r2SCAN+rVV10 with HSE06 band edges run on Pnma YScO3(001) on P4/nmm BiOI(001) (remark: this method missed its lab check) finished: conduction offset (film less substrate) = 5.11 eV
r2SCAN with spin–orbit coupling run on tetragonal Hf2CoPdCu2Al2 (space group P-4m2, tetragonal) finished: magnetic anisotropy constant = 0.018 MJ/m³, magnetic anisotropy energy = 0.014 meV per magnetic atom
r2SCAN run on monoclinic Ba3BiIr2O9 (space group C2/c, monoclinic) finished: quadrupole coupling size (Ir) = 606 MHz, highest NQR line (Ir) = 323 MHz
HSE06 run on Na3U2HfN6 (space group C2/m) finished: theoretical band gap = 2.19 eV
r2SCAN run on triclinic NaFeTiTe3 (space group P-1, triclinic) finished: Neel temperature = 147 K, Curie Weiss temperature = 288 K
r2SCAN run on a-CaO in contact with Si (remark: a learned potential made the glass; this method failed its lab check) finished: insulator density = 2.974 g/cm³, insulator's optical permittivity = 3.377
r2SCAN run on Y5AgSn3 (space group P63/mcm) finished: field gradient Vzz (Ag) = -5.05 ×10²¹ V/m², field gradient's asymmetry (Ag) = 0.00, field gradient Vzz (Sn) = 8.99 ×10²¹ V/m², field gradient's asymmetry (Sn) = 0.09
r2SCAN+U shifted to the HSE06 gap run on tetragonal BaNdFe2O5 (space group P4/mmm, tetragonal) (remark: 4f levels left out) finished: direct absorption at 589 nm = 26 per μm, efficiency of an ideal solar cell 0.5 μm thick by direct absorption = 27.0 %
r2SCAN run on orthorhombic LaIrSb (space group Pnma, orthorhombic) finished: field gradient Vzz (Ir) = 10.1 ×10²¹ V/m², field gradient's asymmetry (Ir) = 0.62
r2SCAN with HSE06 band edges run on trigonal BaGe4O9 (space group P321, trigonal), Sb_Ge, Wyckoff site 6g, x = 0.15, y = 0.66, z = 0.59, growth conditions minimizing the defect's E_form (remark: The perfect crystal gains by a distortion that a defect or a carrier set off in another calculation, so it is probably unstable at 0 K, and these numbers are for the undistorted form) finished: formation energy with Fermi level at valence band top (charge +1) = -2.29 eV, formation energy with Fermi level at valence band top (charge 0) = 1.94 eV, formation energy with Fermi level at valence band top (charge -1) = 5.30 eV
HSE06 run on rhombohedral TbBr (space group R-3m, rhombohedral) (remark: 4f levels left out) finished: theoretical band gap = 0.83 eV
r2SCAN run on MnCoPd6 (space group P4/mmm) finished: universal anisotropy index = 1.3
r2SCAN+rVV10 with HSE06 band edges run on ZnSb (100) on a BaSrTi2O6 (110) [perovskite (100)] substrate (remark: this method missed its lab check) finished: conduction offset (film less substrate) = -0.64 eV
r2SCAN with spin–orbit coupling run on trigonal KMnInF6 (space group P-31c, trigonal) finished: orbital moments (spins along c, Mn) = 0.002 μB, orbital moments (spins along [1 −1 0], Mn) = 0.002 μB
r2SCAN run on hexagonal LaY (space group P63/mmc, hexagonal) finished: resistivity times mean free path along worst axis = 20.8 ×10⁻¹⁶ Ω m²
r2SCAN with HSE06 band edges run on rutile TiO2 (space group P42/mnm), Ru on Ti's site finished: emission width at 300 K (hole capture at charge 0) = 0.61 eV